First-principles data

Compound; Space group; Case; Theory; Result
monoclinic Ta₂PdS₆; C2/m; (100) in-plane biaxial strain of +3%; r²SCAN+D3(BJ); "longest distance from S to its first shell of neighbours 2.603 Å; strain normal to the (100) plane -1.449 %"
Zn4SSe3; Amm2; -1.5% uniaxial strain along [010]; r2SCAN; "longest distance from S to its first shell of neighbours 2.377 Å; mean transverse strain 0.423 %"
triclinic Cd₂Mn₂SSe₃; P1; +2.4% uniaxial deformation along [001]; r2SCAN; "longest distance from S to its first shell of neighbours 2.562 Å; mean transverse strain -0.864 %"
triclinic Cu₂C₃S₃; P-1; under 6 GPa pressure; r2SCAN; "longest distance from S to its first shell of neighbours 1.735 Å; change in volume -10.84 %"
triclinic C₁₂H₄I₄O₂S₄; P-1; -; r²SCAN+D3(BJ); longest distance from S to its first shell of neighbours 1.731 Å
dimorphite (tetraarsenic trisulfide); Pnma; -; HSE06+D3; longest distance from S to its first shell of neighbours 2.235 Å
triclinic C₆H₁₂S₂; P-1; under 1.5 GPa pressure; HSE06+D3; "longest distance from S to its first shell of neighbours 1.787 Å; change in volume -11.79 %"
monoclinic NbSTe; Cm; under 1.5 GPa pressure; r²SCAN+rVV10; "longest distance from S to its first shell of neighbours 2.527 Å; change in volume -3.809 %"
monoclinic MgHg₂S₃; Cc; -1.2% uniaxial deformation along [010]; HSE06; "longest distance from S to its first shell of neighbours 2.564 Å; mean transverse strain 0.414 %"
orthorhombic Zn₃STe₂; C222; (001) in-plane biaxial strain of -2.25%; HSE06; "longest distance from S to its first shell of neighbours 2.440 Å; strain normal to the (001) plane 1.848 %"
monoclinic molybdenum sesquisulfide (Mo₂S₃); P2₁/m; +1.5% uniaxial deformation along [010]; r2SCAN; longest distance from S to its first shell of neighbours 2.688 Å